Computed values

1. zinc-blende AlAs (F-43m), C on As's site next to interstitial H, charge 0, C3v symmetry, local vibrational mode: the highest of 9, mainly a stretch of C-H: DFT (r2SCAN) 1D anharmonic fundamental frequency along this mode 2545 cm^-1, anharmonic wavenumber of the first overtone 4953 cm^-1, anharmonic fundamental ν$_{01}$ after H → D isotopic substitution 1892 cm^-1, anharmonicity-corrected H/D isotopic wavenumber ratio 1.346, relative anharmonic shift from the harmonic wavenumber -5.4 %